compound; space group; theory; energy of mixing from Ba2ZrSnO6 and Ba2ZrPbO6 in the P4/mmm structure [meV/atom]
Ba4Zr2SnPbO12; I4/mmm; DFT (PBEsol); -1.399